Computed values

crystal; symmetry; system; theory; remark; result
LuY2FeCo8; R3m; -; DFT-r2SCAN; -; net moment 1.10 μB/atom
Pb3Sn2HgSe6; P-1; -; rev-vdW-DF2; -; density of states within about 0.4 eV of the Fermi level 0.180 states/eV per atom
MoRh3Al2; P4/mmm; (110) surface, 4.0 Å film; vdW-DF-cx; doubtful; density of states within about 0.2 eV of the Fermi level 1.019 states/eV per atom
Sb2Se; P-3m1; neutral selenium self-interstitial, Se-rich environment, 36 atoms per supercell; rVV10; -; defect formation energy 1.63 eV